First-principles data

- Rb2In2As2O in #12: HSEsol theoretical smallest direct gap 1.411 eV
- ordered AgCl0.5Br0.5(100) surface in #42, slab thickness = 16.8 Å: AM05 theoretical smallest direct gap 1.813 eV
- SrHOBr in P63mc, (11-20) surface, 10.4 Å film: HISS theoretical smallest direct gap 6.022 eV
- Sr2Ag2ZrS5 in C2/m, (010) surface, 5.8 Å film: HISS theoretical smallest direct gap 1.330 eV
- Ga2AlSb3(100) surface in #36, slab thickness = 6.5 Å: TASK theoretical smallest direct gap 1.694 eV
- Sc2Te3(010) surface in #12, slab thickness = 18.2 Å: r²SCAN theoretical smallest direct gap 0.640 eV
- KAuI4 in P21/c: r²SCAN theoretical smallest direct gap 0.509 eV
- Ca2NbN3(001) surface in #15, slab thickness = 10.5 Å: HSE theoretical smallest direct gap 2.623 eV
- Ge5Si(001) surface in #12, H-terminated 10.2 Å slab: HSE theoretical smallest direct gap 2.098 eV, surface energy relative to the bulk and H2 molecules 0.490 J/m²
- Sc3AsTe3 in P21/m, (010) surface, 3.9 Å film: HSE theoretical smallest direct gap 1.694 eV
- CsVSe3 in C2221, (110) surface, 6.5 Å film: HISS theoretical smallest direct gap 0.270 eV
- Be2HgZnSe4(010) surface in #8, slab thickness = 5.8 Å: HSE theoretical smallest direct gap 2.727 eV